Simulation summary

Task: estimate the r²SCAN+rVV10//rev-vdW-DF2 result for the reaction CH3NC(CH3)NCH2* → CH3NC(CH3)NCH* + H* on Al-terminated NiAl(100) (remark: the same calculation in rev-vdW-DF2 missed its lab check).
Answer: activation barrier relative to the adsorbed reactant 1.15 eV and TS energy vs. gas-phase reactant -3.42 eV

Q: What does optB88-vdW//rev-vdW-DF2 give for the reaction Hf(NH2)CpCl3* → Hf(HCl)Cp(NH)Cl2* on Hf/N-terminated HfN(100) (remark: the same calculation in rev-vdW-DF2 missed its lab check; the path's real top is probably higher; probably too high; only an estimate, as no saddle converged)?
A: The activation barrier relative to the adsorbed reactant is 2.57 eV.

Task: estimate the RPBE//rev-vdW-DF2 result for the decomposition of Si$_2$Cl$_6$* to SiCl$_2$SiCl$_3$* + Cl* over Ni/Si-terminated NiSi(111) in the presence of coadsorbed CO (6.9 nm⁻²) (surface cell area 1.16 nm²) (remark: the surface itself rearranges; the barrier may be too low, as DFT didn't follow the whole path; the reactant is unbound in this method, so this means little).
Answer: activation barrier relative to the adsorbed reactant 1.72 eV

Q: What does optB88-vdW//rev-vdW-DF2 give for the SiH$_3$SiHSiH$_3$–H bond-breaking step Si$_3$H$_8$* → SiH$_3$SiHSiH$_3$* + H* on Si-terminated t-MoSi$_2$(112) with 1.8 C$_6$H$_6$ nm⁻² preadsorbed (surface cell area 1.65 nm²) (remark: the same calculation in rev-vdW-DF2 missed its lab check on clean surfaces' barriers)?
A: The activation barrier relative to the adsorbed reactant is 0.70 eV and the TS energy vs. gas-phase reactant is -0.14 eV.

Task: estimate the r²SCAN+rVV10//rev-vdW-DF2 result for the reaction Al(CH3)2Cl* → Al(CH3)2* + Cl* on Al-terminated γ-TiAl(110) precovered with 7.3 Br per nm² (1.37 nm² cell) (remark: the same calculation in rev-vdW-DF2 missed its lab check on clean surfaces' barriers; the surface itself rearranges; the layer has a lower arrangement that the search missed; may include a further rebuilding of the surface; the slab's lower magnetic state isn't used).
Answer: activation barrier relative to the adsorbed reactant 0.57 eV

Task: estimate the rev-vdW-DF2 result for the reaction Ta(CH3)2(NH2)Cl2* → Ta(CH3)2(NH)Cl2* + H* on N-terminated ε-TaN(10-11) (remark: this method missed its lab check; a bond is so stretched that an adsorbate may be little more than its pieces; the barrier may be far too high, as the path may not begin at the reactant's lowest pose).
Answer: activation barrier relative to the adsorbed reactant 1.40 eV

Task: estimate the optB88-vdW//rev-vdW-DF2 result for the reaction TiCpCl3* → TiCpCl2* + Cl* on Si-terminated C54-TiSi2(111) precovered with 5.1 I per nm² (surface cell area 1.36 nm²) (remark: the same calculation in rev-vdW-DF2 missed its lab check on clean surfaces' barriers).
Answer: activation barrier relative to the adsorbed reactant 0.56 eV

Task: estimate the rev-vdW-DF2 result for Al(CH3)Cl2* splitting into AlCl2* and CH3* on the (110) facet of D0₂₃-ZrAl3, Al-terminated (remark: this method missed its lab check; the top lies below the separated reactants or products).
Answer: activation barrier relative to the adsorbed reactant 0.32 eV and TS energy vs. gas-phase reactant -1.61 eV

Q: What does rev-vdW-DF2 give for SiH$_3$SiH$_2$SiH$_2$* → SiH$_3$SiH$_2$* + SiH$_2$* on Co/Si-terminated CoSi$_2$(110) (remark: this method missed its lab check; a bond is so stretched that an adsorbate may be little more than its pieces; the barrier may be far too high, as the path may not begin at the reactant's lowest pose)?
A: The activation barrier relative to the adsorbed reactant is 0.69 eV.

Q: What does rev-vdW-DF2 give for N$_2$H$_4$* → 2 NH$_2$* on Cl-precovered Rh(211) (5.6 Cl/nm²) (surface cell area 1.07 nm²) (remark: this method missed its lab check on clean surfaces' barriers)?
A: The activation barrier relative to the adsorbed reactant is 0.82 eV, the E$_a$,rev (from separately adsorbed products) is 1.68 eV and the difference in gas-referenced transition-state energy between the covered and clean surfaces (covered − clean) is 0.39 eV.

Task: estimate the optB88-vdW//rev-vdW-DF2 result for the reaction Ru(EtCp)(dmpd)* → Ru(EtCp)* + dmpd* on Ru(10-15) precovered with 1.2 dmpd per nm² (1.69 nm² cell, dmpd: 2,4-dimethylpentadienyl) (remark: the same calculation in rev-vdW-DF2 missed its lab check on clean surfaces' barriers).
Answer: activation barrier relative to the adsorbed reactant 0.13 eV and TS energy vs. gas-phase reactant -2.00 eV

Task: estimate the optB88-vdW//rev-vdW-DF2 result for the reaction MoOI3* → MoI3* + O* on Si-terminated Mo5Si3(110) (remark: the same calculation in rev-vdW-DF2 missed its lab check).
Answer: activation barrier relative to the adsorbed reactant 0.18 eV

Task: estimate the r²SCAN+rVV10//rev-vdW-DF2 result for the reaction SiF4* → SiF3* + F* on Si-terminated tetragonal WSi2(112) precovered with 14.5 Si per nm² (1.24 nm² cell) (remark: the same calculation in rev-vdW-DF2 missed its lab check on clean surfaces' barriers; an adsorbed state may be short-lived; the barrier may be far too high, as the path may not begin at the reactant's lowest pose; the search may have missed a lower arrangement of the layer; DFT didn't follow the whole path).
Answer: activation barrier relative to the adsorbed reactant 0.76 eV

Task: estimate the rev-vdW-DF2 result for SiH$_4$* → SiH$_3$* + H* (MnP-type RhSi(011), b < a < c, Si-terminated, precovered with 12.6 Si nm⁻²) (surface cell area 1.58 nm²) (remark: this method missed its lab check on clean surfaces' barriers; the search may have missed a lower arrangement of the layer).
Answer: activation barrier relative to the adsorbed reactant 0.40 eV, E$_a$,rev (from separately adsorbed products) 1.14 eV and TS energy vs. gas-phase reactant 0.14 eV

Q: What does rev-vdW-DF2 give for the reaction Ir(MeCp)(chd)* → Ir(MeCp)* + chd* on Ir(211) (chd: 1,3-cyclohexadiene) (remark: this method missed its lab check; an adsorbate's ring lies on the surface, and has nearly left its metal; DFT didn't follow the whole path; an earlier saddle may be higher)?
A: The activation barrier relative to the adsorbed reactant is 0.53 eV.

Task: estimate the RPBE//rev-vdW-DF2 result for the reaction Al(iPr-amd)(C2H5)2* → Al(iPr-amd)(C2H5)* + C2H5* on Al-terminated Ni2Al3(10-11) (iPr-amd: N,N'-diisopropylacetamidinate) (remark: the reactant is unbound in this method, so this means little).
Answer: activation barrier relative to the adsorbed reactant 1.07 eV